Computed values

[r2SCAN+rVV10 with HSE06 band edges] skippenite (Bi2TeSe2), V_Te defect: ZPL (h⁺ capture at q = 0) = 0.67 eV, lattice relaxation energy for hole capture by the 0 charge state = 0.31 eV, avg. phonon energy (h⁺ capture at q = 0) = 12 meV, lower bound on the Huang–Rhys factor S for hole capture in charge state 0 = 26.4, crossing-point barrier for nonradiative multiphonon hole capture by the center in charge state 0 = 0.10 eV, emission maximum assuming radiative hole capture by a center of charge 0 = 0.36 eV
[HSE06 hybrid DFT] O5 P1 Rb1 Ti1 (Pna2_1), Al_Ti defect, site 4a at 0.25 0.76 0.82: (+/0) thermodynamic transition level above the valence band edge = 1.18 eV, (+/0) thermodynamic transition level below the conduction band edge = 3.61 eV, (0/−) thermodynamic transition level above the valence band edge = 1.35 eV, (0/−) thermodynamic transition level below the conduction band edge = 3.44 eV
[r2SCAN meta-GGA] monoclinic ZrO2 (P21/c), Ca on Zr's site next to interstitial H: complex binding energy (Ca_Zr[2−] + H_i[+] ⇌ (Ca_Zr-H_i)[−], > 0 is attractive) = 0.74 eV, complex binding energy (Ca_Zr[2−] + H_i[−] ⇌ (Ca_Zr-H_i)[3−], > 0 is attractive) = -0.17 eV
[HSE06 hybrid DFT] ordered ZnSe0.75S0.25 (P-43m), S_i defect: (+/0) thermodynamic transition level above the valence band edge = 0.64 eV, (+/0) thermodynamic transition level below the conduction band edge = 1.94 eV
[r2SCAN meta-GGA] Co1 O4 Pd1 Zn1 (Imma), (011) surface, terminated by half a plane of Pd over Zn: computed energy gap at the surface = 0.17 eV
[r2SCAN meta-GGA] Ca5 Ga2 N4 (Cmce), (001) surface, terminated by Ga over Ca: workfunction = 3.73 eV
[r2SCAN+U] CrTiTaO6 (P42nm), (100) surface, ending in 3 O over CrTiTa: energy of filled surface states above the top of the valence band = 0.41 eV, scalar surface stress ½ Tr f (positive if tensile) = 0.4 N/m
[r2SCAN meta-GGA] Al2 H3 O9 P3 (P6_3/m), (10-10) surface, terminated by H over P, from the bulk band edges: EA = 0.16 eV
[r2SCAN with HSE06 band edges] ordered ZnSe0.875S0.125 (F-43m), Se_Zn defect, site 16e at 0.62 0.62 0.62 (remark: further charges may be stable): emission linewidth at 300 K for hole capture by the -2 charge state = 0.43 eV
[r2SCAN+rVV10] PdSbTe3 (C2/m): density of states at the Fermi level with spin-orbit coupling = 0.45 per eV per atom
[r2SCAN meta-GGA] olivine-type LiScSiO4, (100) surface, terminated by Sc over 2 O: energy of filled surface states above the top of the valence band = 0.84 eV, E_CBM − ESS (lowest unoccupied surface state) = 1.61 eV, scalar surface stress ½ Tr f (positive if tensile) = -0.4 N/m
[r2SCAN meta-GGA] wurtzite ZnO (P6_3mc), S diffusing interstitially, q=0: 3D migration barrier = 0.77 eV